Calculated properties

1. C22H14N2 (P21/c), at 2 GPa: optB86b-vdW harmonic average of the effective mass of holes over crystal directions 2.031 m0
2. zinc-blende BeSe (F-43m): WC harmonic average of the effective mass of holes over crystal directions 0.351 m0
3. α-calcium fluoride, ε_[111] = +1%, uniaxial: mBJ harmonic average of the effective mass of holes over crystal directions 2.646 m0
4. chalcopyrite copper aluminum diselenide (I-42d, no. 122), under biaxial strain of +3% in the (100) plane, other dimensions fixed: GLLB-SC harmonic average of the effective mass of holes over crystal directions 0.503 m0
5. C<sub>4</sub>H<sub>9</sub>Cl<sub>2</sub>F<sub>3</sub>O<sub>3</sub>PSeSb (P2<sub>1</sub>/c, no. 14): rVV10 (remark: doubtful: two programs disagree under rVV10) harmonic average of the effective mass of holes over crystal directions 2.481 m0
6. CIN (Pmmn, no. 59): rev-vdW-DF2 harmonic average of the effective mass of holes over crystal directions 1.104 m0
7. IrAsTe (Pca2<sub>1</sub>, no. 29), ε_[010] = -2.25%, uniaxial: TASK (remark: doubtful) harmonic average of the effective mass of holes over crystal directions 0.317 m0
8. HfSeBr<sub>2</sub> (R3m, no. 160): DFT (PBEsol) (remark: doubtful: it relaxed to a cell whose proportions differ from the given one's by over 8%) harmonic average of the effective mass of holes over crystal directions 1.475 m0, Voigt–Reuss–Hill shear modulus 8.60 GPa, Hill-averaged Young's modulus 22.49 GPa, c<sub>11</sub> 54.28 GPa, c<sub>12</sub> 39.00 GPa
9. SnHfO<sub>4</sub> (Cc, no. 9): SCAN (remark: doubtful) harmonic average of the effective mass of holes over crystal directions 4.357 m0
10. SrAu2F12 (P-4m2): r2SCAN+D3(BJ) (remark: doubtful) harmonic average of the effective mass of holes over crystal directions 3.818 m0
11. K<sub>2</sub>CdSnBr<sub>6</sub> (R3, no. 146): r2SCAN meta-GGA harmonic average of the effective mass of holes over crystal directions 0.848 m0, Voigt–Reuss–Hill shear modulus 6.95 GPa, Hill-averaged Young's modulus 19.00 GPa, c<sub>11</sub> 37.53 GPa, c<sub>12</sub> 23.63 GPa
12. Li<sub>3</sub>Sc<sub>3</sub>Pd<sub>2</sub>PtSi<sub>3</sub> (Imm2, no. 44): AM05 (remark: doubtful) harmonic average of the effective mass of holes over crystal directions 0.355 m0
13. C<sub>26</sub>H<sub>26</sub>Br<sub>2</sub>N<sub>2</sub>S<sub>3</sub> (P-1, no. 2): rVV10 (remark: doubtful) harmonic average of the effective mass of holes over crystal directions 8.742 m0
14. KNbO3 (P4mm), +3.6% shear strain between [110] and [001]: DFT (PBEsol) (remark: doubtful) harmonic average of the effective mass of holes over crystal directions 1.480 m0
15. KLiVF6 (P312): r2SCAN meta-GGA (remark: doubtful) harmonic average of the effective mass of holes over crystal directions 8.541 m0
16. orthorhombic indium vanadate, biaxial ε<sub>∥</sub> = +3%, (001) plane: AM05 harmonic average of the effective mass of holes over crystal directions 2.031 m0